Within hybrid DFT (HSE06), H6LiSrTi (space group F-43m) (ε_[111] = -2%, uniaxial) (remark: doubtful: the cells may be in different spin or electronic states, so their differences needn't come from the stated change) is found to have a largest spin moment on one atom of 0.846 μB.
Within DFT-PBEsol, CoNi3O4 (space group P2/m) (+0.75% uniaxial strain along [100]) is found to have a largest spin moment on one atom of 2.291 μB, an energy relative to the unstrained cell of 0.252 meV/atom and a uniaxial stress, positive in tension of 1.159 GPa.
Zn2Fe2Ir2O9 (space group P-3c1) was studied in PBE+U, where its largest spin moment on one atom equals 4.220 μB.
Within DFT (r2SCAN), Cd2GaNiO5 (space group Ima2) is found to have a largest spin moment on one atom of 1.090 μB.
Within hybrid DFT (HSE06), O4TiV (space group P2_1/c) is found to have a largest spin moment on one atom of 0.992 μB.
Within DFT-PBE, Co3GeTa2 (space group P6_3/mmc) is found to have a largest spin moment on one atom of 0.000 μB.
Co2CuGe2 (space group Pmma) was studied in DFT-PBE, where its largest spin moment on one atom equals 0.420 μB.
Within DFT (r2SCAN), NiMn (space group P4/mmm) (+0.75% uniaxial strain along [001]) is found to have a largest spin moment on one atom of 3.308 μB.